With DD-PBE0 on HSE06 geometries, we obtain for a pair made of a substitutional B impurity at the Ga site and a substitutional Fe impurity at the Ga site in GaN (charge +1, spin 3, about C1 symmetry) (remark: a state with opposed spins is lower; not HSE06's ground state) a sum of B atomic spin populations of 0.01 electrons, a sum of Fe atomic spin populations of 4.08 electrons, a sum of Ga atomic spin populations of 0.10 electrons and a sum of N atomic spin populations of 1.81 electrons.